With DFT-PBEsol, we obtain for monoclinic ordered Sr₃As₁.₅P₀.₅ in #8 a mean interatomic distance between phosphorus and its 8 nearest neighbouring atoms of 3.210 Å and a mean interatomic distance between arsenic and its 8 nearest neighbouring atoms of 3.234 Å.